beta-InSe [P63/mmc], two-dimensional structure, number of layers: 2; HSE06@PBE; VBM depth below vacuum 6.02 eV
tetragonal SnP(100) surface, film 9.7 angstroms in thickness; PW91; theoretical E_gap 0.00 eV
TaWS2Se2 [P-6m2], In substituting for Ta, 1 in 4; DFT (PBE) (remark: doubtful: it includes the strain energy of another functional's geometry); substitution energy E_sub 3.94 eV
tetragonal LaC2 [I4/mmm], (001) surface, 13.1 Å film; PBE+rVV10L; average DOS within approximately ±0.2 eV of the Fermi level 0.339 states/eV per atom
Sb2SeTe2 [R3m]; PBE+D3(BJ); a-axis lattice constant 4.195 Å; c lattice constant 29.06 Å; ρ 6.498 g/cc; avg. NN distance rNN 2.953 Å; average interlayer spacing 9.687 Å
rock-salt InN(110) surface, film 11.5 angstroms in thickness; DFT (PBE); vacuum work function 4.41 eV
L10 NiPt(110) surface, film 9.5 angstroms in thickness; WC; magnetic moment per atom 0.57 Bohr magnetons per atom
MoP2 [C2/m]; DFT (PBEsol); average DOS within approximately ±0.2 eV of the Fermi level 0.225 states/eV per atom
ordered Cd0.125Hg0.125Zn0.75Se [Cm]; DFT (PBE); direction-averaged hole mass mh (harmonic mean) 0.196 m₀; alloy formation enthalpy from the P3m1 parent compounds CdZn3Se4 and HgZn3Se4 0.026 meV/atom
tungsten oxide (WO2) [R3m], two-dimensional structure, 1L; DFT (PBE); E_vac − E_CBM 5.32 eV
GaScO3 [C2/m]; SevenNet-l3i5 (machine-learned potential); Debye temperature derived from elastic moduli 547.2 K
ordered Hf0.5Zr0.5O2(010) surface [Pc], film 15.7 angstroms in thickness; revTPSS (remark: doubtful: it includes the strain energy of another functional's geometry); surface formation energy 1.47 J/m^2
AlB3N2P2 [Cm]; DFT (r2SCAN); minimum distance between any two atoms 1.577 Å
Cu2Sb, (100) film, about 8 Å thick, with Mn for the outermost Cu; DFT (PBE); avg. NN distance rNN 2.631 Å; geometric thickness (center to center of the outermost atoms) 6.641 Å; separation between a replacement atom and the closest atom in the rest of the thin film 2.602 Å
wurtzite ZnO(10-10) surface [P63mc], film 11.4 angstroms in thickness; HSE06@PBE; theoretical smallest valence-to-conduction band gap at the same k-point 2.515 eV [measured: bulk ZnO (P63mc): band gap 3.4 eV (298 K)]
ScSi2TaO8 [I-4m2]; HSEsol; theoretical maximum gap around the Fermi energy 5.122 eV; theoretical highest occupied to lowest unoccupied eigenvalue gap 5.122 eV
GeSb2Se4 [R-3m], neutral Ge on the Se site (next to 3 Ge and 3 Se), pure-element reservoirs, 28-atom supercell; r²SCAN+rVV10 (remark: doubtful: it includes the strain energy of another functional's geometry); formation energy E_f -0.02 eV
rutile-type ZrO2 [P42/mnm], N substituting for O, 1 in 16; DFT (PBEsol); substitution energy E_sub 5.45 eV
ordered W0.5Mo0.5Se2 [P-6m2], vanadium replacing Mo, biaxial ε∥ = +2.4% on (0001), doping level 1/4; DFT (LDA) (remark: doubtful: it includes the strain energy of another functional's geometry); substitution energy E_sub -0.07 eV
Na3BSeS2 [C2/c]; DFT (PBEsol) (remark: doubtful); direction-averaged hole mass mh (harmonic mean) 1.663 m₀
antifluorite Li2Se(111) surface, film 17.2 angstroms in thickness; DFT (PBEsol); theoretical E_gap 3.02 eV
ordered GaSe0.5S0.5, two-dimensional structure; DFT (LDA); me* 0.18 m₀
Ga2AlP3 [P3m1], (11-20) surface, 3.9 Å film; DFT (PBEsol); VBM depth below vacuum 5.73 eV
SnPtS4 [Imma]; DFT (PBEsol); ΔEf -0.45 eV/atom
CdZn3Sn2O8 [Imm2], neutral Sn interstitial, 28-atom cell; LAK; theoretical maximum gap around the Fermi energy 1.020 eV; theoretical highest occupied to lowest unoccupied eigenvalue gap 1.020 eV
ordered AgAlSe1.5S0.5 [C2]; DFT (LDA); ΔEf -0.66 eV/atom
lutetium oxide (Lu2O3) [R-3c]; DFT (r2SCAN); ΔEf -3.83 eV/atom [measured: Lu2O3 (Ia-3): formation enthalpy -1878.2 kJ/mol, or -3.8932 eV/atom (298.15 K)]
Pb3SiC2, sheet; DFT (PBEsol); average DOS within approximately ±0.4 eV of the Fermi level 0.317 states/eV per atom
NiCu3 [R-3m], (11-20) surface, 3.7 Å film; DFT (PBEsol); magnetic moment per atom 0.11 Bohr magnetons per atom
B1 RbCl(001) surface, film 13.1 angstroms in thickness; HSE06@PBE; theoretical smallest valence-to-conduction band gap at the same k-point 6.076 eV [measured: bulk RbCl (NaCl type, Fm-3m): band gap 8.2 eV]
tantalum nitride (Ta3N5) [Cmcm], (001) face, film 10.3 angstroms in thickness; PET-OMAD-S (machine-learned potential); surface formation energy 1.94 J/m^2
palladium phosphide (PdP2) [C2/c], (100) face, film 8.8 angstroms in thickness; DFT (r2SCAN); vacuum work function 5.21 eV